gaseous HfCl3(OSiMe3), name: trichloro(trimethylsiloxo)hafnium by ωB97M-V//ωB97X-D3(BJ) (remark: not checked against measurements) → vertical ionization energy 10.66 eV, adiabatic ionization energy 9.59 eV, adiabatic electron affinity 0.72 eV, anion vertical detachment energy 2.18 eV